DFT results

monoclinic Mo₉Zn₇Al₂₀ (space group C2/m) | OFR2 | V/N 14.5 Å³/atom